Computed values

1. C9H11NOS in P-1: r2SCAN+rVV10 electron mass (at 17° from c) 38 m_e
2. Rh2IrSn4 in C2/m: r2SCAN electrons per atom (filled shells, Rh 4d) 8.5, band centre from the Fermi level (filled shells, Rh 4d) -2.41 eV, electrons per atom (filled shells, Ir 5d) 8.2, band centre from the Fermi level (filled shells, Ir 5d) -2.84 eV, electrons per atom (filled shells, Sn 5s) 1.5, band centre from the Fermi level (filled shells, Sn 5s) -7.41 eV
3. Ga2CrNpO8 in Cmmm: r2SCAN sizes of spin moments (with spin-orbit coupling, Cr) 1.68 μB, sizes of spin moments (with spin-orbit coupling, Np) 1.00 μB
4. ZrZnAl in Imma: r2SCAN log moment slope with log volume 1.86, hydrostatic bulk modulus 117 GPa
5. Au4ICl3 in Cmm2: r2SCAN+rVV10 volume 26 Å³ per atom
6. PbSn4S8 in R-3m: r2SCAN+rVV10 volume 27 Å³ per atom
7. Sc2Co12As7 in P-6: r2SCAN resistivity times mean free path along worst axis 48.4 ×10⁻¹⁶ Ω m², spin polarisation of current 62 %
8. TlAgHfSeS2 in P21/m: r2SCAN volume 24 Å³ per atom